CaCO (100) (I4mm, #107), 5.4-Å-thick slab; GGA-PBEsol; average nearest-neighbor distance ⟨d_NN⟩: 1.659 Å; distance between the top and bottom atomic planes of the slab: 4.282 Å; minimum atomic pair distance r_min: 1.221 Å
Bi₃SbS₂TeSe₃ (Cm, #8), 2D sheet, 2L; r2SCAN+D3(BJ); average nearest-neighbor distance ⟨d_NN⟩: 2.819 Å; vertical distance between the top and bottom atoms: 16.80 Å; mean spacing of neighbouring layers: 9.790 Å
VWN₂ (100) (Imm2, #44), 7.1-Å-thick slab; GGA-PBE; average nearest-neighbor distance ⟨d_NN⟩: 2.053 Å; distance between the top and bottom atomic planes of the slab: 5.460 Å; minimum atomic pair distance r_min: 1.975 Å
Pt₂Ni, thin film exposing the (0001) face, ~13 Å thick ({111} of the parent cubic lattice), outermost Pt replaced by Pd; GGA-PBEsol; average nearest-neighbor distance ⟨d_NN⟩: 2.566 Å; vertical distance between the top and bottom atoms: 10.52 Å; distance from a substituted site to the nearest host atom in the film: 2.565 Å